{"compound": "TiN(111) capped by 1 ML O in the next-layer N positions, with one in three O bearing H", "system": "WF6 adsorbed, 0.93 nm² periodic slab model", "method": "rev-vdW-DF2//r2SCAN+rVV10", "remark": "not checked against measurements; crowded by its periodic images; the adsorbed molecule is an ion", "E_ads of the molecule (negative = bound) [eV]": -0.76}
{"compound": "an isolated pair of neutral Cl and Ta atoms", "system": "lowest electronic state found, relative to the separate atoms", "method": "scalar-relativistic Hartree-Fock", "remark": "not checked against measurements", "interaction energy at a separation of 0.3 Å [eV]": 7252.5, "interaction energy at a separation of 0.35 Å [eV]": 4843.8, "interaction energy at a separation of 0.4 Å [eV]": 3353.7, "interaction energy at a separation of 0.45 Å [eV]": 2361.7, "interaction energy at a separation of 0.5 Å [eV]": 1690.1, "interaction energy at a separation of 0.6 Å [eV]": 924.9}
{"compound": "anatase (titanium dioxide)", "system": "P substituting for O", "method": "r2SCAN with HSE06 band edges", "remark": "a further charge may be stable; this method missed its lab check", "highest stable charge state [e]": 7}
{"compound": "a-InGaO (In:Ga = 3:1)", "system": "O atom (neighbours Ga at 1.86 Å (which has 4 O), In at 2.09 Å (6 O), In at 2.15 Å (6 O); 3.41 Å from the defect) at an O vacancy (charge +2; the missing O was bonded to 3 In and 1 Ga; nearest metals In at 2.4 Å, In at 2.4 Å, In at 2.7 Å, Ga at 3.0 Å and Ga at 3.5 Å), broadening = 1 eV, energy calibrated to expt. ZnO peak", "method": "LAK with a full core hole on r2SCAN geometries", "remark": "such values missed their lab check; a learned potential made the glass; includes a lasting rearrangement of the glass", "E_onset (O K-edge, σ = 0.25 Mb) [eV]": 531.84, "O K-edge absorption centroid position in the 528–548 eV window [eV]": 538.32, "O K-edge XANES peak energy (peak 1 of 2) [eV]": 534.4, "O K-edge absorption peak energy (2nd of 2 peaks) [eV]": 537.7}
{"compound": "2L-SnSe2 (antiparallel, AbC AcB → AbC BaC sliding)", "system": "with +4% biaxial strain applied, stacking notation starts at the bottom, capitals mark anions", "method": "LDA", "remark": "not checked against measurements; the LDA lacks long-range dispersion", "interlayer E_bind [meV/Å^2]": 16.87}
{"compound": "one N atom replacing one O atom in amorphous In-Ga oxide (In:Ga atomic ratio 2:1)", "system": "on a fourfold-coordinated O site with Ga (1.92, 1.93 Å) and In (2.12, 2.17 Å) neighbors in the defect-free host", "method": "HSE06", "remark": "a learned potential made the glass; not checked against measurements, and a related check on crystals missed; one site in one model", "O-vacancy filling reaction energy vs. ½N2 (q_empty = 0, q_filled = -1, EF at CBM, favorable below zero) [eV]": -0.14, "O-vacancy filling reaction energy vs. ½N2 (q_empty = +2, q_filled = -1, EF at CBM, favorable below zero) [eV]": 0.37}
{"compound": "HfSiO4/Si(001) interface", "system": "Si atom (bonded to 4 O at 1.58 to 1.70 Å; 3.2 Å into the amorphous HfSiO4 from the interface) in a stack", "method": "r2SCAN ΔSCF on HSE06 geometries", "remark": "atoms' shifts narrowly missed their lab check; one small model of the interface; the frozen core made Si's shifts 12% too large in test molecules; includes this model's interface dipole", "Si 2p binding energy shift relative to the average inside the Si layer [eV]": 3.66}
{"compound": "hydroxylated α-cristobalite SiO2(101) (single silanols, 4.9 OH/nm²)", "system": "band of the bend of CH bonded to two C (the 5th highest in wavenumber of 7 such; one mode per cell) at the reacting site after the step O-H* + SiPh(OMe)3 → O-SiPh(OMe)2* + MeOH, slab model with a cell area of 1.6 nm²", "method": "PBEsol", "remark": "such values missed their lab check in r2SCAN+rVV10; the product may have lower forms", "harmonic vibrational frequency [cm⁻¹]": 906}
{"compound": "F-terminated Si(100)-(2×1) (one F per dimer atom)", "system": "one impact of a neutral 5 eV H atom, incident along the normal, on a line that passes 1.31 Å from Si 2.5 Å below the top and 0.63 Å from Si 3.9 Å below the top, slab at 0 K", "method": "r2SCAN molecular dynamics", "remark": "not checked against measurements; one trajectory, not a mean", "kinetic energy of the scattered H [eV]": 4.03, "fraction of incident energy retained by the reflected H [%]": 80.6, "θf (scattered H, from normal) [degrees]": 7, "lab-frame scattering angle of reflected H w.r.t. its incident direction [degrees]": 173}
{"compound": "a free-standing (001) film of 6 cation layers cut from tetragonal (P42/nmc) HfO2", "system": "indexed on a 3.6 × 3.6 × 5.2 Å cell, with 1 HCl taken up on each face per 25 Å² cell", "method": "HSE06 on r2SCAN+rVV10 geometries", "remark": "not checked against measurements; the film left that phase as it relaxed, and what it became depends on the search; sensitive to the arrangement of H; the k-mesh can miss a band edge", "ionization potential (IP) at the face with the higher vacuum level [eV]": 8.57, "ionisation energy on the lower-vacuum-level side [eV]": 8.35, "electron affinity of the surface with the higher vacuum level [eV]": 3.45, "electron affinity (EA) on the lower-vacuum-level side [eV]": 3.23, "calculated band gap (counting any surface states) [eV]": 5.12}
{"compound": "Mo (molybdenum)", "space_group": "Im-3m", "system": "free-standing wire, 1.26 nm across and running along [100],, 25 atoms per unit cell, T = 300 K, transport along the wire axis", "method": "r2SCAN", "remark": "not checked against measurements", "ballistic conductance [G₀]": 21.8, "specific ballistic conductance Gb/A [×10¹⁵ S/m²]": 1.36, "conductance per unit cross section relative to bulk in the ballistic limit": 1.11, "ratio of electrical conductivity to that of the bulk for a common constant relaxation time": 0.758}
{"compound": "bare W(110) vs. amorphous Si3N4, NH2 and NH densities 4.3 and 4.3 nm⁻²", "system": "initial uptake of dichlorobis(cyclopentadienyl)hafnium after the inhibitor acetylacetone (enol) (100 Pa; a full layer wherever it stays), precursor gas at 10 Pa", "method": "transition-state theory on r2SCAN+rVV10 (no better than guessing on published processes)", "remark": "this method missed its lab check on sticking probabilities; first steps on ideal surfaces, not a film's selectivity; one patch of a glass that a learned potential made; the limits are for a further step that takes 1 s or no time; the reference surface relaxed to a lower form; the slab has a lower form; this approach missed its lab check on selectivity; uptake on W(110) may be too high", "lower limit of log_10[R_uptake(W(110))/R_uptake(Si3N4)] at 150 °C": -8.4, "lower limit of log_10[R_uptake(W(110))/R_uptake(Si3N4)] at 250 °C": -9.9, "lower limit of log_10[R_uptake(W(110))/R_uptake(Si3N4)] at 350 °C": -10.6, "upper bound on log10 of the uptake-rate ratio, W(110) to Si3N4, at 150 °C": 2.7, "upper bound on log10 of the uptake-rate ratio, W(110) to Si3N4, at 250 °C": 1.7, "upper bound on log10 of the uptake-rate ratio, W(110) to Si3N4, at 350 °C": 1.2}
{"compound": "Cu(111) with one Cu atom 4.1 Å below the surface replaced by Mg", "method": "r2SCAN+rVV10 on rescaled rev-vdW-DF2 geometries", "remark": "the same calculation in rev-vdW-DF2 missed its lab check on pure metals", "formation energy of substitutional Mg on the Cu site (referenced to the elemental solids) [eV]": 0.09}
{"compound": "perovskite SrTiO3 with 2 substitutional Sc_Ti and 1 V_O in 4 formula units", "system": "most stable configuration found, fully relaxed, monoclinic Cm, pseudocubic a ≤ b ≤ c", "method": "r2SCAN+rVV10", "remark": "not checked against measurements; omits the quantum motion that keeps real SrTiO3 non-polar; includes local shifts around the defects", "average polar shift of Ti in the a direction [Å]": 0.000, "site-averaged Ti polar displacement δb [Å]": 0.140, "mean polar displacement Δ_Ti along c [Å]": 0.092, "ionic polarization P_ion (nominal charges) [μC/cm2]": 16.3}
{"compound": "atomic F adsorbed on Si-terminated CoSi2(111)", "method": "RPBE//rev-vdW-DF2", "remark": "the same calculation in rev-vdW-DF2 missed its lab check on binding energies", "harmonic Gibbs free energy of adsorption at 10 Pa and 200 °C [eV]": -3.52, "harmonic Gibbs free energy of adsorption at 10 Pa and 300 °C [eV]": -3.31, "harmonic Gibbs free energy of adsorption at 10 Pa and 400 °C [eV]": -3.11}
{"compound": "(22-45) twin grain boundary in WC-structure MoP", "method": "RPBE", "remark": "not checked against measurements", "work of separation into two free surfaces [J/m²]": 2.38}
{"compound": "gaseous WO2(OMe)2", "system": "name: dimethoxodioxotungsten", "method": "ωB97M-V without VV10//ωB97X-D3(BJ)", "remark": "not checked against measurements", "orientationally averaged static electronic polarizability [Å³]": 11.8}
{"compound": "MoF3Cl → MoF3 + Cl (gas phase)", "method": "PBE0-D3(BJ)//ωB97X-D3(BJ)", "remark": "not checked against measurements", "bond dissociation energy (BDE) at 0 K [eV]": 3.32}
{"compound": "Co(EtCp)2 adsorbed on Al/Co-terminated CoAl(110)", "method": "optB88-vdW//rev-vdW-DF2", "remark": "the same calculation in rev-vdW-DF2 missed its lab check", "adsorbate binding energy (negative = attractive) [eV]": -1.65, "formation energy relative to Co(s), CH4(g) and H2(g) [eV]": 12.84}
{"compound": "SiF2_ad → SiF_ad + F_ad on RhSi(011) (MnP-type, Si-terminated, axes b < a < c)", "method": "harmonic transition-state theory on optB88-vdW//rev-vdW-DF2", "remark": "the same calculation in rev-vdW-DF2 missed its lab check on barriers", "log10 k_fwd (s⁻¹) at 200 °C": 7.5, "log10 k_fwd (s⁻¹) at 300 °C": 8.4, "log10 k_fwd (s⁻¹) at 400 °C": 9.1, "common logarithm of the rate constant of the back reaction in s⁻¹ per site, at 300 °C and unit coverages": 9.3, "log10 of the reactive sticking probability at 300 °C": 0.0}
{"compound": "a Ge dangling bond (backed by two Si and one Ge) with added H near the interface of SiO2 on relaxed Si0.25Ge0.75(001)", "system": "0.9 Å into the Si0.25Ge0.75 from interface 1", "method": "HSE06", "remark": "one site in one model", "net spin moment, q = 0 [μ_B]": 0.00}
{"compound": "a-GaZnO (Ga:Zn = 1:2)", "system": "O atom (neighbours Ga at 1.87 Å (which has 4 O), Zn at 2.01 Å (4 O), Zn at 2.03 Å (5 O), Zn at 2.36 Å (4 O); 2.66 Å from the defect) at interstitial H (charge 0; as H on metal; nearest metals Zn at 1.6 Å, Zn at 1.7 Å, Ga at 2.6 Å, Zn at 2.7 Å and Zn at 2.9 Å)", "method": "r2SCAN", "remark": "a learned potential made the glass; the structure isn't a minimum in HSE06; this form is never the stable one in HSE06", "¹⁷O a_iso [MHz]": -18.4, "¹⁷O hyperfine coupling Axx (smallest-magnitude principal value) [MHz]": -4.6, "intermediate-magnitude principal component of the oxygen-17 hyperfine interaction [MHz]": -4.7, "principal value of A(¹⁷O) with the largest magnitude [MHz]": -45.8}
{"compound": "reaction 7/3 Al(CH3)3(g) + TiF4(g) → TiAl(s) + 4/3 AlF3(g) + 7/2 C2H6(g)", "method": "ωB97M-V with measured sublimation enthalpies and rev-vdW-DF2's formation energy of the solid", "remark": "this method missed its lab check", "enthalpy of reaction at 298 K [eV]": -2.55}
{"compound": "amorphous oxide with a metal composition of In:Ga:Zn = 1:1:2", "system": "Ga atom (bonded to 4 O; 2.25 Å from the defect) at interstitial H (charge -1; as a hydroxyl; nearest metals Ga at 2.3 Å, Zn at 2.4 Å, Zn at 2.5 Å, Ga at 2.6 Å and In at 2.8 Å)", "method": "HSE06 on r2SCAN geometries", "remark": "such values missed their lab check; a learned potential made the glass; metals trap two of the electrons, and in HSE06 such forms are almost never as stable as charge +1; includes a lasting rearrangement of the glass", "nuclear quadrupole coupling constant C_Q of ⁷¹Ga [MHz]": -18.4}